Calculated properties

## Na2LaSbTe3S (Pm)
rVV10 results
ΔH_f: -1.04 eV/atom

## intermetallic Co2AuSn (#123), -2% (100) biaxial strain
DFT (PBEsol) results
V/N: 13.7 Å^3/atom

## intermetallic TaAg2Al5 (#139)
DFT (PBEsol) results
bulk modulus B: 108 GPa

## barium aluminum niobium oxide (Ba2AlNbO6) (#225), (111)-plane biaxial strain: +2%, cell clamped out of plane
DFT (PBEsol) results
remark: doubtful: the result may have an error that comes from the set-up or the analysis
hole effective mass m_h* harmonically averaged over directions: 1.272 m₀

## iron cobalt palladium boride (Fe4Co3PdB4) (#38)
DFT (PBEsol) results
V/N: 8.9 Å^3/atom

## intermetallic Au2CuSn (#160)
SevenNet-0 (machine-learned potential) results
G_H: 4.66 GPa
Hill-averaged Young's modulus: 13.75 GPa
c11: 108.6 GPa
c12: 95.02 GPa
c13: 80.07 GPa
c33: 90.48 GPa

## intermetallic Mn2Pd3Al (#99), spins antiparallel between neighbouring (101) planes
DFT (PBEsol) results
average DOS within approximately ±0.4 eV of the Fermi level: 0.543 states/eV per atom
largest single-site spin moment (m_max): 3.578 Bohr magnetons
E − E_FM (FM-initialized reference): -172.1 meV per Mn atom

## Ba2Pd2Ag (C2/c)
DFT (PBEsol) results
bulk modulus B: 51 GPa

## calcium hafnium titanium oxide (Ca3HfTiO7) (#107)
evGW0@r2SCAN results
calculated band gap: 4.21 eV

## AlAs2NSb2 (#164)
DFT (PBEsol) results
average DOS within approximately ±0.2 eV of the Fermi level: 0.259 states/eV per atom
G_H: 35.11 GPa
Hill-averaged Young's modulus: 94.23 GPa
c11: 146.8 GPa
c12: 87.10 GPa
c13: 69.96 GPa

## wolframite-type FeO4V (#13)
DFT (PBEsol) results
magnetic moment per atom: 0.80 μB per atom

## intermetallic TiPd2Ag4 (#12), at p = 10 GPa
DFT (r2SCAN) results
distance from Ti to its farthest first-shell neighbor: 2.875 Å
volume change: -6.375 %

## SnGe2C4Si (Aem2)
DFT (PBEsol) results
V/N: 12.4 Å^3/atom

## Ga2AlAs3 (I-4m2), -1.2% biaxial strain in the (001) plane
DFT (PBEsol) results
V/N: 22.5 Å^3/atom

## intermetallic Co2Ni (#62)
EAM (force field) results
V/N: 11.8 Å^3/atom

## intermetallic CoPt2Pd2 (#139)
DFT (PBEsol) results
c13: 187.8 GPa
c33: 312.4 GPa
c44: 109.9 GPa
largest single-site spin moment (m_max): 1.960 Bohr magnetons
magneto-crystalline anisotropy energy per atom (positive values indicate an easy axis): 0.691 meV atom⁻¹
magnetocrystalline anisotropy constant K (K > 0 for an easy axis): 7.923 MJ/m³

## F3NS (#62), at p = 4 GPa
v2-sregTM results
hole effective mass m_h* harmonically averaged over directions: 2.316 m₀

## niobium tin gold carbide (Nb8Sn3AuC4) (#44)
DFT (PBEsol) results
average DOS within approximately ±0.4 eV of the Fermi level: 0.498 states/eV per atom

## Ag2BiO4Sb (#5)
MACE-MPA-0+D3(BJ) (machine-learned potential) results
remark: doubtful: it relaxed to a cell whose proportions differ from the given one's by over 8%; without LO-TO splitting
maximum zone-center phonon frequency (no LO-TO splitting): 559 1/cm

## intermetallic Y2Ru3Cu (#166)
DFT (r2SCAN) results
ΔH_f: -0.30 eV/atom

## AsBaCaH (#186)
DD-RSH-CAM results
calculated direct gap E_g,dir: 2.703 eV

## C8H12S4 (#2), at p = 1.5 GPa
HSE06+D3 results
remark: doubtful
CBM effective mass: 1.82 m₀

## AgIn3Sb2Se2 (P-4m2)
MACE-MPA-0 (machine-learned potential) results
ΔH_f: -0.27 eV/atom

## Cd2Hg2SSe2Te (Amm2)
DFT (PBEsol) results
V/N: 29.0 Å^3/atom

## Al4Co5CuTiW (#47)
MACE-MPA-0 (machine-learned potential) results
V/N: 12.4 Å^3/atom

## AsGaIn4Sb4 (#44), +1.6% (001) biaxial strain
DFT (r2SCAN) results
V/N: 33.1 Å^3/atom

## sodium zinc bromide (Na2ZnBr4) (#65), -1% (001) biaxial strain
GLLB-SC results
CBM effective mass: 0.49 m₀

## hafnium tin magnesium nitride (HfSnMgN) (#63), lattice fixed to that of HfSnZnN
rVV10 results
average DOS within approximately ±0.2 eV of the Fermi level: 0.293 states/eV per atom

## intermetallic Au7Pt (#139)
PET-OMat-S (machine-learned potential) results
c44: 27.58 GPa
Poisson's ratio from the Hill-averaged bulk and shear moduli: 0.461
polycrystalline longitudinal sound velocity: 2.978 km s⁻¹
polycrystalline transverse sound velocity: 0.804 km s⁻¹
elastic Debye temperature θ_D: 105.0 K

## CuAu-ordered Ga2PAs (P-4m2), -1% biaxial strain in the (001) plane
DFT (PBEsol) results
a: 3.883 Å
unit cell dimension c: 5.595 Å
mass density: 4.829 g/cm^3
mean nearest-neighbor separation: 2.378 Å
minimum distance from As to its nearest neighbors: 2.423 Å
distance from As to its farthest first-shell neighbor: 2.423 Å

## cesium rubidium vanadium nitride (CsRbV2N4) (#216)
DFT (PBEsol) results
remark: doubtful: it includes the strain energy of another functional's geometry
ΔH_f: -1.13 eV/atom

## indium gallium aluminum selenide (InGa3Al4Se8) (#156)
MACE-MPA-0+D3(BJ) (machine-learned potential) results
c44: 12.87 GPa
Poisson's ratio from the Hill-averaged bulk and shear moduli: 0.265